Task: estimate the MACE-MPA-0 (machine-learned potential) result for AgSeO3 (P21/m).
Answer: bulk modulus 56 GPa

Q: What does PET-OMAD-S (machine-learned potential) give for Mg₂AuAg (I4̄m2)?
A: The bulk modulus is 79 GPa.

Q: What does DFT-PBEsol give for MgNiAgIn (F4̄3m)?
A: The bulk modulus is 102 GPa.

Q: What does DFT-PBEsol give for RbK2TlCl4 (P2/m)?
A: The bulk modulus is 19 GPa.

Q: What does DFT-PBEsol give for NbV₃Ni₄ (I4mm)?
A: The bulk modulus is 218 GPa.

Task: estimate the DFT-PBEsol result for KSnS₃ (P1̄).
Answer: bulk modulus 18 GPa

Q: What does DFT-PBEsol give for LaAgOS (lanthanum silver oxysulfide) (P4/nmm)?
A: The bulk modulus is 84 GPa.

Q: What does PET-OMat-S+D3(BJ) (machine-learned potential) give for Hg5S2Se3 (R3m)?
A: The bulk modulus is 51 GPa.